1. Au2Pd2Ba3Ge4 (Immm, No. 71): DFT-r2SCAN L* value 74, CIE 1976 a* coordinate 4, CIELAB yellow-blue coordinate b* 14, chroma in the CIE L*a*b* colour space 14
2. Pt3Pd9Sr (C2/m, No. 12): DFT-r2SCAN L* value 83, CIE 1976 a* coordinate 1, CIELAB yellow-blue coordinate b* 2, chroma in the CIE L*a*b* colour space 2